Simulation summary

WSnO5 (I4mm, #107) by DFT (PBE) -> calculated density 4.747 g/cc, mean nearest-neighbor separation 1.872 Å, a-axis length 5.341 Å, c 9.384 Å, ⟨d_NN⟩ (Sn site, 5-fold coordination) 2.006 Å